1. amorphous Al₂O₃ with 7.2 OH groups/nm², surface Al atom (bonded to 5 O, and to O of the adsorbate; 1.9 Å below the adsorbate-free surface's top heavy atom) beside intact adsorbed EtCOOH, 0.90 nm⁻² coverage: PBEsol ΔSCF on r2SCAN+rVV10 geometries (remark: one small patch, and a learned potential made the glass; the surface is metastable, as it has a lower form; its calibration, in a metal, may not carry over) core-level Al 2p3/2 binding energy (from the vacuum level of the adsorbate-free surface, calibrated to one measured line) 79.58 eV
2. bare RuAl(110), surface Al atom (bonded to 6 Ru and 3 Al, and to Co of the adsorbate; level with the adsorbate-free surface's top heavy atom; one of 2 alike) beside intact adsorbed CoCp2, coverage 1.00 per nm²: r2SCAN ΔSCF on r2SCAN+rVV10 geometries (remark: its lab check passed, but had no case like this; partly dissociated, with a bond stretched by over 18%; its calibration, in a metal, may not carry over; at best metastable, as a reacted form is lower) core-level Al 2p3/2 binding energy (from the Fermi level, calibrated to one measured line) 72.07 eV